Computed values

LDA on r2SCAN+rVV10 geometries gives a shorted capacitor of wurtzite Al0.67Sc0.33N (0001) between Mo(110) electrodes (8 cation planes thick, ordered alloy with zigzag chains of the rarer cation, bcc Mo strained to fit the film, abrupt single-domain model, polarized from bottom to top, with one N vacancy in the outermost layer at the top interface, one per 83 Å², neutral cell) (remark: not checked against measurements) a vacancy formation energy (relative to N2 at 0 K, uncorrected) of 3.34 eV.
PBEsol with a finer k-mesh on r2SCAN+rVV10 geometries predicts that a short-circuited Pt(111)/Hf$_{0.5}$Zr$_{0.5}$O$_{2}$(111)/Pt(111) capacitor with the film in the ferroelectric Pca2_1 phase (6 cation planes thick, ordered alloy, fcc Pt strained to fit the film, abrupt single-domain model, polarization counted from cubic fluorite, polarized from bottom to top, with one O vacancy just under cation plane 6 from the bottom (by its place in the cubic fluorite), on a site that is fourfold in the bulk, one per 45 Å², neutral cell) (remark: not checked against measurements; an electrode reconstructed; includes a slide or shear of the stack; includes the electrode's rearranging) has a vacancy formation energy (relative to O2 at 0 K, uncorrected) of 4.67 eV.